Ga_As⁰ in luzonite-type In₀.₇₅Ga₀.₂₅As (P4̄3m) (supercell size: 32 atoms) was studied in HSE03 (remark: doubtful), where its net spin magnetisation per cell equals 2 μ_B.
Bi_Ti in MgB₂TiO₆ (R3̄) (1 out of 4) was studied in LAK, where its net spin magnetisation per cell equals 1 μ_B and its largest on-site spin moment equals 0.147 μ_B.
V_H⁰ in Sr₂FeH₆ (Fm3̄m) (supercell size: 36 atoms) was studied in GGA-PBE, where its net spin magnetisation per cell equals 1 μ_B and its largest on-site spin moment equals 0.504 μ_B.
Within PBE+D3(BJ), a neutral C interstitial in 3C-SiC (F-43m) (54-atom cell) (remark: doubtful: the moment doesn't fit the electron count, so bands are partly filled on this k-mesh) is found to have a net spin magnetisation per cell of 0.963 μ_B and a largest on-site spin moment of 0.164 μ_B.
V_Zn⁰ in ordered Mg₀.₇₅Zn₀.₂₅O (Pm3̄m) (supercell size: 32 atoms) was studied in DFT-LDA (remark: doubtful), where its net spin magnetisation per cell equals 0.301 μ_B and its largest on-site spin moment equals 0.026 μ_B.
Within r²SCAN, Fᵢ⁰ in Li₂Se (Immm) (24-atom supercell at +0.5% (110) epitaxial strain) is found to have a net spin magnetisation per cell of 1 μ_B and a largest on-site spin moment of 0.307 μ_B.
V_In⁰ (site 1 of 4) in In₂AlP₂Sb (P3m1) (supercell size: 36 atoms) was studied in r²SCAN (remark: doubtful: the moment doesn't fit the electron count, so bands are partly filled on this k-mesh), where its net spin magnetisation per cell equals 0.624 μ_B and its largest on-site spin moment equals 0.106 μ_B.
Hg_Al in AgAlO₂ (P6₃/mmc) (25% Hg-doped, under +1% (0001) epitaxial strain) was studied in r²SCAN (remark: doubtful: the moment doesn't fit the electron count, so bands are partly filled on this k-mesh), where its net spin magnetisation per cell equals 0.852 μ_B and its largest on-site spin moment equals 0.317 μ_B.
Within SCAN, V_Li⁰ (site 1 of 2) in Li₂ZrTeO₆ (R3) (supercell size: 40 atoms) is found to have a net spin magnetisation per cell of 1 μ_B and a largest on-site spin moment of 0.113 μ_B.
V_Sb⁰ in AlSb (F4̄3m) (supercell size: 32 atoms) was studied in GGA-PBE (remark: doubtful), where its net spin magnetisation per cell equals 0.333 μ_B and its largest on-site spin moment equals 0.023 μ_B.
Within DFT-LDA, V_Ba⁰ (site 2 of 2) in Ba₃ZrSn₂O₉ (P3̄m1) (supercell size: 45 atoms) (remark: doubtful: the moment doesn't fit the electron count, so bands are partly filled on this k-mesh) is found to have a net spin magnetisation per cell of 0.585 μ_B and a largest on-site spin moment of 0.024 μ_B.
Va_O⁰ (next to 1 Nb and 2 V) in NbVO₅ (Cm) (supercell size: 28 atoms) was studied in GGA-PBEsol, where its net spin magnetisation per cell equals 2 μ_B and its largest on-site spin moment equals 0.553 μ_B.